Computed values

1. H2O on mono-Cl-terminated Si(100)-(2×1), both dimer atoms carrying one Cl each, coverage 0.85 per nm², intact: r2SCAN+rVV10 shortest hydrogen bond (O-H···Cl, from the adsorbate's H to the acceptor) 2.33 Å, largest change in O-H bond length on adsorption 0.008 Å
2. α-quartz SiO2 (P3221), B on Si's site next to C on O's site, charge 0, spin 1/2, about C1 symmetry, nucleus: O with 1 B at 1.35 Å and 1 Si at 1.61 Å, 2.46 Å from the atom with the most spin: DD-PBE0 on HSE06 geometries isotropic ¹⁷O hyperfine coupling a -21.5 MHz, axial ¹⁷O hyperfine coupling b (A∥ = a + 2b) -2.12 MHz, quadrupole coupling eQVzz/h of ¹⁷O -5.43 MHz, net spin on the atom (in its Voronoi cell) 0.015 electrons
3. rhombohedral YOF (R-3m), interstitial C, with the pure elements as reservoirs: rev-vdW-DF2 with HSE06 band edges (remark: a lower state may be missing; not checked against measurements) formation energy with Fermi level in mid gap 5.71 eV, most stable charge with Fermi level in mid gap 1 e
4. interstitial Cl in the Ir(111) subsurface, 1.7 Cl atoms/nm², most stable site 2.15 to 4.3 Å deep: RPBE on rescaled rev-vdW-DF2 geometries (remark: the same calculation in rev-vdW-DF2 missed its lab check on pure metals; a whole plane shifted sideways, so it may depend on the slab's size; metastable, as a structure with a displaced host atom lies over 1 eV lower) absorption energy (Cl taken from gaseous HCl minus ½ H2, negative if exothermic) 8.38 eV, energy relative to Cl on the surface 8.76 eV
5. MoCl4 adsorbed on Mo(110) with an B precoverage of 23.2 nm⁻², 1.12 nm² cell: RPBE//rev-vdW-DF2 (remark: the same calculation in rev-vdW-DF2 missed its lab check on clean surfaces; an adsorbed state may be short-lived; it may split as it lands) change in adsorption energy from the clean surface (positive if weaker) 1.56 eV
6. gaseous Si(NiPr2)⁻, anion of: (diisopropylamido)silicon: ωB97M-V//ωB97X-D3(BJ) (remark: a ground state's spin is unsure; more diffuse functions might bind the anion more) ground-state spin multiplicity 3
7. Nb7B6C3 (#65), r2SCAN structure, axes a < c < b: r2SCAN with spin–orbit coupling mean Fermi velocity 5.17 ×10⁵ m/s
8. one NH3 molecule on suspended single-layer h-BN with a tetravacancy (one N plus its three neighbors) whose 6 edge atoms are substituted with O, in its physisorption well: r2SCAN+rVV10 shortest distance from the molecule's N to the sheet's O 3.07 Å, longest N-H bond length in the molecule 1.018 Å, largest displacement of an atom of the sheet 0.17 Å, net spin moment 0.00 μB
9. Co(C2H5)Cl* + H* → CoCl* + C2H6* step on the (0001) surface of Co: rev-vdW-DF2 (remark: this method missed its lab check; the saddle is only one stage's, and another may be higher; DFT didn't follow the whole path) activation barrier from the separately adsorbed reactants 0.71 eV
10. wurtzite-structure AlN with an overall cation-site Y fraction of 16.7% and the dopants placed only in every other basal plane, stress-free, Al40Y8N48 cell, single domain: r2SCAN meta-GGA (remark: not checked against measurements) elastic constant C11 313 GPa, elastic constant C12 131 GPa, elastic constant C13 115 GPa, elastic constant C33 301 GPa, elastic constant C44 89 GPa
11. amorphous phase of In-Ga-Zn-O with 1:2:1 cation stoichiometry, In atom (bonded to 6 O; 3.85 Å from the defect) at an O vacancy (charge 0; the missing O was bonded to 1 In, 2 Ga and 1 Zn; nearest metals In at 1.4 Å, Ga at 1.8 Å, Zn at 2.5 Å, Ga at 2.5 Å and Ga at 3.5 Å): r2SCAN meta-GGA (remark: such values missed their lab check, which had only other elements; a learned potential made the glass) quadrupole coupling C_Q of ¹¹⁵In 79 MHz, field-gradient asymmetry η 0.43
12. reaction Ni(CH2CHCH2)Cp(g) + 4 SiH3Cl(g) → NiSi2(s) + CpH(g) + CH3CHCH2(g) + 2 SiCl2(g) + 5 H2(g): optB88-vdW//rev-vdW-DF2 (remark: this method missed its lab check, putting depositions too far uphill) electronic reaction energy 0.50 eV, reaction free energy with each gas at 1 bar (200 °C) -1.98 eV, reaction free energy with each gas at 1 bar (300 °C) -2.47 eV, reaction free energy with each gas at 1 bar (400 °C) -2.96 eV